1. Cd1 Mg1 S1 Se1 (Pmm2), biaxial ε_∥ = +0.8%, (010) plane: r²SCAN cell length a 4.206 Å, unit-cell edge length b 4.162 Å, c lattice constant 5.914 Å, D_calc 3.974 g/cm³, average nearest-neighbor distance 2.521 Å, shortest bond length from Mg to its first coordination sphere 2.475 Å
2. Sc2SeS (R3m): PET-OMat-S (machine-learned potential) c44 64.78 GPa, Hill-averaged Poisson ratio 0.248, longitudinal acoustic velocity (polycrystalline average) 6.065 km s⁻¹, v_t (polycrystal) 3.513 km s⁻¹, θ_D^el 433.6 K
3. Cl2 K1 N4 Na3 (Cm): LDA calculated band gap 0.00 eV
4. LiTiRuSb (lithium titanium ruthenium antimonide) (F-43m): LDA formation energy -0.60 eV per atom
5. D03 Ta3W (Fm-3m): SOGGA minimum optical phonon frequency ω_min at the Γ point (imaginary modes negative) 151.7 cm⁻¹
6. ScGaAlN3 (scandium gallium aluminum nitride) (Imm2), uniaxial [010] strain of +0.75%: PBEsol minimum optical phonon frequency ω_min at the Γ point (imaginary modes negative) 124.9 cm⁻¹
7. Ge1 O8 Zr3 (I-42m): PBEsol (remark: without LO-TO splitting) top zone-centre optical mode 736 cm⁻¹
8. Sr2Ir2GaSi (strontium iridium gallium silicide) (P4mm): r²SCAN cell length a 4.245 Å, c lattice constant 7.719 Å, D_calc 7.851 g/cm³, average nearest-neighbor distance 2.683 Å, average distance from Ga to its 4 nearest neighbors 2.537 Å
9. AlB2N3 (Cmc21), +2% biaxial strain in the (001) plane: r²SCAN (remark: without LO-TO splitting) top zone-centre optical mode 1084 cm⁻¹
10. Ir2CuAl (P4mm), on the lattice of Ag2CuAl: LDA average DOS within approximately ±0.2 eV of the Fermi level 0.930 states/eV per atom, mean magnitude of the group velocity on the Fermi surface 3.028 10⁵ m/s
11. Cu2ZnPd intermetallic (Fm-3m): r²SCAN cell volume per atom 12.9 A^3/atom
12. C2 In1 K1 O6 (R-3): SevenNet-0 (machine-learned potential) (remark: without LO-TO splitting) top zone-centre optical mode 1337 cm⁻¹